Calculated properties

[r²SCAN] BaSr2LaPd (P4/mmm): bulk modulus K = 23 GPa
[r²SCAN] GaAl2N3 (Cm): bulk modulus K = 207 GPa
[r²SCAN] Nb5V2Mo4 (C2/m): bulk modulus K = 207 GPa
[r2SCAN+rVV10] CsTmCdTe3 (Cmcm): bulk modulus K = 23 GPa